First-principles data

Formula  System  Functional  Remark  ⁶⁷Zn quadrupolar coupling constant C_Q [MHz]
InGaZnO$_4$ (amorphous, low density, 5.24 g/cm³)  Zn atom (bonded to 3 O; 3.58 Å from the defect) at interstitial H (charge -1; as a hydroxyl; nearest metals Ga at 2.5 Å, Ga at 2.7 Å, In at 2.7 Å, Ga at 3.3 Å and Zn at 3.3 Å)  HSE06 on r2SCAN geometries  such values missed their lab check; a learned potential made the glass; metals trap two of the electrons, and in HSE06 such forms are almost never as stable as charge +1; includes a lasting rearrangement of the glass  54.8